DFT results

According to PBEsol, Na3Cl2Br [I4/mmm] (+1% biaxial strain in the (110) plane) has a strain energy Es of 0.410 meV/atom and a direction-averaged in-plane stress σip (positive for tension) of 0.552 GPa.
At the PBE level, the zirconium titanium tin sulfide Zr₂TiSnS₈ [C2/m] (under biaxial strain of +0.8% in the (100) plane) shows a strain energy Es of 0.588 meV/atom and a direction-averaged in-plane stress σip (positive for tension) of 0.488 GPa.